Simulation summary

r2SCAN+rVV10 run on hydroxylated α-Al2O3(0001), with 15.3 bridging OH per nm², surface O atom (bonded to 2 Al, and to Si of the adsorbate; accepting an H bond from O; 0.1 Å above the adsorbate-free surface's top heavy atom) beside the adsorbed product of the step O-H* + Si(OEt)4 → O-Si(OEt)3* + EtOH, coverage 0.73 per nm² (remark: the product may have lower forms) finished: d_min(O–Al) = 1.86 angstrom, distance from O to its farthest bonded Al neighbor = 2.06 angstrom, O–Si bond length to the adsorbate = 1.61 angstrom, H···A contact length of the accepted hydrogen bond (D = O) = 2.25 angstrom